Simulation summary

When Cs₄Tl₂O [No. 166] is calculated with r²SCAN, the nearest-neighbour Cs–O distance is 2.78 Å and the shortest Tl–Tl distance is 3.21 Å.
When Ba₄Sm₂Cu₂O₉ [No. 118] is calculated with r2SCAN+U, the nearest-neighbour Cu–O distance is 1.93 Å, the nearest-neighbour Sm–O distance is 2.26 Å and the nearest-neighbour Ba–O distance is 2.61 Å.
When Y₆Bi₅Se [No. 12] is calculated with r2SCAN+rVV10, the nearest-neighbour Y–Se distance is 3.03 Å and the nearest-neighbour Y–Bi distance is 3.10 Å.
When Ti₆NbIn₅ [No. 65] is calculated with r²SCAN, the nearest-neighbour Ti–Nb distance is 2.86 Å, the nearest-neighbour Ti–In distance is 2.88 Å and the shortest In–In distance is 3.01 Å.
When ZnGaSn [I4mm] is calculated with r²SCAN, the nearest-neighbour Zn–Ga distance is 2.77 Å and the nearest-neighbour Zn–Sn distance is 3.09 Å.
When CuCo₅Te₈ [No. 216] is calculated with r²SCAN, the nearest-neighbour Co–Te distance is 2.52 Å and the nearest-neighbour Cu–Te distance is 2.55 Å.
We ran r2SCAN+U on NiSbAsO₆ [No. 163] and found that its nearest-neighbour As–O distance is 1.84 Å, its nearest-neighbour Sb–O distance is 1.98 Å and its nearest-neighbour Ni–O distance is 2.13 Å.
We ran r²SCAN on Y₅Rh₂Ag [No. 140] and found that its nearest-neighbour Y–Rh distance is 2.85 Å and its nearest-neighbour Y–Ag distance is 3.26 Å.
We ran r²SCAN on Li₄Ge [No. 198] and found that its nearest-neighbour Li–Ge distance is 2.61 Å.
When Y₅In₂Te₂ [No. 64] is calculated with r2SCAN+rVV10, the shortest In–In distance is 2.94 Å, the nearest-neighbour Y–In distance is 3.12 Å and the nearest-neighbour Y–Te distance is 3.14 Å.
When BaAu₆Sb₂ [No. 123] is calculated with r²SCAN, the nearest-neighbour Au–Sb distance is 2.76 Å, the shortest Au–Au distance is 2.88 Å and the nearest-neighbour Ba–Sb distance is 3.73 Å.
When BaAu₂SnTe₄ [No. 23] is calculated with r2SCAN+rVV10, the nearest-neighbour Au–Te distance is 2.61 Å, the nearest-neighbour Sn–Te distance is 2.78 Å and the nearest-neighbour Ba–Te distance is 3.61 Å.
We ran r²SCAN on PdAu₂Zn₄ [No. 65] and found that its nearest-neighbour Au–Zn distance is 2.63 Å and its nearest-neighbour Pd–Zn distance is 2.65 Å.
We ran r²SCAN on Ca₅Pt₂Au₂ [No. 64] and found that its shortest Pt–Pt distance is 2.75 Å, its nearest-neighbour Ca–Pt distance is 2.99 Å and its nearest-neighbour Ca–Au distance is 3.05 Å.
We ran r2SCAN+rVV10 on Tl₂RaS₂ [No. 166] and found that its nearest-neighbour Tl–S distance is 3.00 Å and its nearest-neighbour Ra–S distance is 3.22 Å.
When ThPa₂O₇ [No. 166] is calculated with r²SCAN, the nearest-neighbour Pa–O distance is 2.09 Å and the nearest-neighbour Th–O distance is 2.40 Å.
When CuSnSb₂ [No. 122] is calculated with r2SCAN+rVV10, the nearest-neighbour Cu–Sb distance is 2.51 Å and the nearest-neighbour Sn–Sb distance is 2.83 Å.
When C₁₀H₁₈N₂O₆ [No. 4] is calculated with r2SCAN+rVV10, the nearest-neighbour H–N distance is 1.03 Å, the nearest-neighbour H–O distance is 1.07 Å, the nearest-neighbour C–H distance is 1.08 Å and the nearest-neighbour C–O distance is 1.23 Å.
When Ba8Ni2Ag [C2/m] is calculated with r²SCAN, the nearest-neighbour Ba–Ni distance is 2.98 Å and the nearest-neighbour Ba–Ag distance is 3.24 Å.
We ran r²SCAN on NaErWMoO₈ [No. 82] and found that its nearest-neighbour Mo–O distance is 1.78 Å, its nearest-neighbour W–O distance is 1.79 Å, its nearest-neighbour Er–O distance is 2.34 Å and its nearest-neighbour Na–O distance is 2.45 Å.
When Ni₇GeSi₂ [No. 139] is calculated with r²SCAN, the nearest-neighbour Ni–Si distance is 2.25 Å, the nearest-neighbour Ni–Ge distance is 2.49 Å and the shortest Ni–Ni distance is 2.49 Å.
We ran r2SCAN+rVV10 on C18H14N2O [C2/c] and found that its nearest-neighbour C–H distance is 1.08 Å, its nearest-neighbour C–N distance is 1.29 Å and its nearest-neighbour C–O distance is 1.36 Å.
When FrNdCdSe₃ [No. 63] is calculated with r2SCAN+rVV10, the nearest-neighbour Cd–Se distance is 2.61 Å, the nearest-neighbour Nd–Se distance is 2.98 Å and the nearest-neighbour Fr–Se distance is 3.67 Å.
We ran r²SCAN on TbTiSi [P4/nmm] and found that its nearest-neighbour Ti–Si distance is 2.70 Å and its nearest-neighbour Tb–Si distance is 2.98 Å.